Computed values

A Ni dopant on a Ga site in AgGaSiS4 (space group No. 82) was studied in HSE06 hybrid DFT, where its acceptor ionization energy (0/-1) equals 0.75 eV, its E_CBM - E(0/-1) equals 2.81 eV, its E(-1/-2) - E_VBM equals 3.06 eV and its E_CBM - E(-1/-2) equals 0.50 eV. An interstitial H atom in magnesium aluminum sulfide (Mg2Al2S5) (space group No. 164) was studied in r2SCAN+rVV10 with HSE06 band edges, where its E(+1/-1) - E_VBM equals 1.35 eV and its E_CBM - E(+1/-1) equals 1.59 eV.